Calculated properties

Within r²SCAN+rVV10, I3NPu2 [C2/m] is found to have a Js of 0.62 T.
C10H15NO2 [P-1] was studied in r²SCAN+rVV10, where its N-site Vzz equals 6.32 ×10²¹ V/m², its EFG asymmetry (N) equals 0.86, its magnitude of CQ(N) equals 3.12 MHz and its frequency of the uppermost N NQR line equals 3.01 MHz.